When Er1 O8 P2 Rb3 [P-3m1, no. 164] is calculated with r2SCAN meta-GGA (remark: 4f levels left out), the energy above the hull (EAH) is 0.0 meV atom⁻¹ and the mass density is 4.54 g/cm^3.
We ran r2SCAN meta-GGA on Sr2ZrPt4Sn3 [P-4m2] and found that its Zr quadrupolar coupling constant CQ (absolute value) is 28.7 MHz and its highest-frequency Zr NQR line is 8.60 MHz.
We ran r2SCAN+rVV10 on C10H19NO6 [P1, no. 1] and found that its incompressibility is 19 GPa.
When Ga4 La1 Rh2 Ru1 [R-3m, no. 166] is calculated with r2SCAN meta-GGA, the ΔEf is -0.67 eV atom⁻¹.
We ran r2SCAN+U on CuCo(SO4)2 [P21/c] and found that its pressure derivative of the band gap is 2.2 meV/GPa, its calculated dE_g/d ln V is -0.14 eV, its calculated dE_g^dir/d ln V is -0.45 eV, its normalized volume derivative of the magnetic moment, (V/M)(dM/dV) is 0.05 and its incompressibility K is 61.2 GPa.
When Al4 La2 Pd1 Pt3 [P-4m2, no. 115] is calculated with r2SCAN meta-GGA, the ΔEf is -1.14 eV atom⁻¹.
When BaLaMnTe4 [P21/m] is calculated with r2SCAN+rVV10, the dNN(Mn–Te) is 2.63 angstrom, the dNN(La–Te) is 3.27 angstrom and the dNN(Ba–Te) is 3.45 angstrom.
When Cu1 Mg1 O7 P2 [C2, no. 5] is calculated with r2SCAN+U, the V/N is 10.7 Å3/atom.